Calculated properties

We ran DFT (r2SCAN) on LaRhAl3 (space group I4mm) and found that its interband ε2 (3 eV) is 11 and its interband ε2 (5 eV) is 9.6.
We ran DFT (r2SCAN) on CaHfCu4Al2 (space group P-6m2) and found that its interband ε2 (0.5 eV) is 34, its interband ε2 (0.75 eV) is 35, its interband ε2 (1 eV) is 27, its interband ε2 (1.25 eV) is 21, its interband ε2 (1.5 eV) is 19 and its interband ε2 (2 eV) is 17.
When AmMg₃P₃ (space group No. 194) is calculated with DFT (r2SCAN), the interband ε2 (3 eV) is 3.9 and the interband ε2 (5 eV) is 10.
When PdPtIn₂ (space group No. 123) is calculated with DFT (r2SCAN), the interband ε2 (0.5 eV) is 35, the interband ε2 (0.75 eV) is 10, the interband ε2 (1 eV) is 4.8, the interband ε2 (1.25 eV) is 3.5, the interband ε2 (1.5 eV) is 4.4 and the interband ε2 (2 eV) is 9.6.
We ran DFT (r2SCAN) on TaV₃Ga₂ (space group No. 12) and found that its interband ε2 (0.5 eV) is 76, its interband ε2 (0.75 eV) is 48, its interband ε2 (1 eV) is 42, its interband ε2 (1.25 eV) is 37, its interband ε2 (1.5 eV) is 31 and its interband ε2 (2 eV) is 24.
When Zr₄CuP (space group No. 124) is calculated with DFT (r2SCAN), the interband ε2 (0.5 eV) is 76, the interband ε2 (0.75 eV) is 66, the interband ε2 (1 eV) is 46, the interband ε2 (1.25 eV) is 34, the interband ε2 (1.5 eV) is 27 and the interband ε2 (2 eV) is 23.
We ran DFT (r2SCAN) on YZrNi₈B₂ (space group No. 191) and found that its interband ε2 (0.5 eV) is 95, its interband ε2 (0.75 eV) is 67, its interband ε2 (1 eV) is 46, its interband ε2 (1.25 eV) is 37, its interband ε2 (1.5 eV) is 33 and its interband ε2 (2 eV) is 24.
When Pt₂Ag₄Au₅ (space group No. 12) is calculated with DFT (r2SCAN), the interband ε2 (3 eV) is 8.4 and the interband ε2 (5 eV) is 5.0.
We ran DFT (r2SCAN) on Ba₃InGa₄ (space group No. 12) and found that its interband ε2 (0.5 eV) is 70, its interband ε2 (0.75 eV) is 39, its interband ε2 (1 eV) is 27, its interband ε2 (1.25 eV) is 21, its interband ε2 (1.5 eV) is 16 and its interband ε2 (2 eV) is 13.
We ran DFT (r2SCAN) on YNi₃AlB (space group No. 191) and found that its interband ε2 (3 eV) is 10 and its interband ε2 (5 eV) is 7.4.
When WMo₃ (space group No. 63) is calculated with DFT (r2SCAN), the interband ε2 (3 eV) is 24 and the interband ε2 (5 eV) is 26.
We ran DFT (r2SCAN) on BaAu₆Sn₄ (space group No. 174) and found that its interband ε2 (3 eV) is 11 and its interband ε2 (5 eV) is 4.8.